Within PW91, beta-molybdenum digermanide is found to have a lowest q = 0 optical phonon frequency ν_opt (minus sign if imaginary) of 180.2 cm⁻¹.
α-diplatinum silicide was studied in PET-OMAD-S (machine-learned potential) (remark: doubtful), where its lowest q = 0 optical phonon frequency ν_opt (minus sign if imaginary) equals 161.7 cm⁻¹.
Within DFT-PBEsol, cubic cesium lead fluoride (ε_[001] = -1%, uniaxial) is found to have a lowest q = 0 optical phonon frequency ν_opt (minus sign if imaginary) of -79.45 cm⁻¹.
YInZr2N4 (Cmmm) was studied in PET-OMat-S (machine-learned potential), where its lowest q = 0 optical phonon frequency ν_opt (minus sign if imaginary) equals 102.7 cm⁻¹.
Within PET-OMat-S (machine-learned potential), MnCo2TiO6 (R3) is found to have a lowest q = 0 optical phonon frequency ν_opt (minus sign if imaginary) of 145.7 cm⁻¹.
AlCu (P4/mmm) ((110)-plane biaxial strain: -1%) was studied in PET-OMAD-S (machine-learned potential) (remark: doubtful: it relaxed to a cell whose proportions differ from the given one's by over 8%), where its lowest q = 0 optical phonon frequency ν_opt (minus sign if imaginary) equals 223.5 cm⁻¹.
LiCaGa (P-6m2) was studied in WC, where its lowest q = 0 optical phonon frequency ν_opt (minus sign if imaginary) equals 47.45 cm⁻¹.
Within PET-OMat-S (machine-learned potential), Co3Fe (P-3m1) is found to have a lowest q = 0 optical phonon frequency ν_opt (minus sign if imaginary) of 84.44 cm⁻¹.